{"compound": "non-crystalline InGaZnO4 formed by cooling at 270 kelvin per picosecond", "system": "24 Zn atoms, defect-free quenched configuration #8", "method": "r2SCAN", "remark": "not checked against measurements; a learned potential made the glass", "Zn 1s XPS binding energy shift from the all-Zn average (initial-state approximation, mean of the 19 sites coordinated to 4 O) [eV]": 0.02, "Zn 1s XPS binding energy shift from the all-Zn average (initial-state approximation, mean of the 4 sites coordinated to 5 O) [eV]": -0.17}